Simulation summary

Crystal, Space group, System, Method, Result
W3PtSi5, Imm2, on the lattice of W3GeSi5, PBE, mean nearest-neighbour distance 2.587 angstrom; mean Pt-site bond distance (CN = 10) 2.673 angstrom
I1 P1 Zn2, -, freestanding sheet, PBEsol, mean nearest-neighbour distance 2.392 angstrom; geometric thickness (center to center of the outermost atoms) 3.766 angstrom; unit cell dimension a 4.021 angstrom; mean I-site bond distance (CN = 3) 2.751 angstrom
In3Al2N5, R3m, on the lattice of In3Ga2N5, PBE, mean nearest-neighbour distance 2.029 angstrom; mean Al-site bond distance (CN = 4) 2.014 angstrom
FeCo5, Cm, +3.6% shear strain between [001] and [010], PBEsol, mean nearest-neighbour distance 2.413 angstrom; shortest bond length from Fe to its first coordination sphere 2.428 angstrom; longest Fe–X distance (X = first-shell neighbor) 2.514 angstrom
tetragonal C1 N1 Zr2, "P4/mmm, tetragonal", "[110], [001] shear strain component = +2.4%", r2SCAN, mean nearest-neighbour distance 2.294 angstrom; shortest bond length from N to its first coordination sphere 2.289 angstrom; longest N–X distance (X = first-shell neighbor) 2.377 angstrom
As4OSe4Te, Cm, on the lattice of Sb4OSe4Te, PBE+D3(BJ), mean nearest-neighbour distance 2.413 angstrom; average first-shell bond length around the As site 2.683 angstrom
Sb2 Sn1 Te4, -, "freestanding sheet, -1.5% in-plane biaxial strain", PBEsol, mean nearest-neighbour distance 3.022 angstrom; geometric thickness (center to center of the outermost atoms) 11.17 angstrom; shortest bond length from Sn to its first coordination sphere 3.098 angstrom; longest Sn–X distance (X = first-shell neighbor) 3.098 angstrom
PbO, -, "sheet, +1.5% biaxial strain in its plane", PBEsol, mean nearest-neighbour distance 2.332 angstrom; geometric thickness (center to center of the outermost atoms) 2.349 angstrom; shortest bond length from O to its first coordination sphere 2.332 angstrom; longest O–X distance (X = first-shell neighbor) 2.332 angstrom